Computed values

Task: estimate the DD-PBE0 on HSE06 geometries result for a Mn substitutional (MnSi) in diamond cubic Si (charge -2, spin 5/2, about Td symmetry, nucleus: Si with 3 Si at 2.33 Å and 1 Mn at 2.43 Å, 2.43 Å from the atom with the most spin, mean of 4 alike).
Answer: local spin population from Voronoi analysis 0.050 electrons